Calculated properties

Crystal; Space group; Method; Heat of formation [eV per atom]
Ti3V5Al; Imm2; r2SCAN meta-GGA; -0.07
ZnBe2O3; I-4m2; r2SCAN meta-GGA; -2.44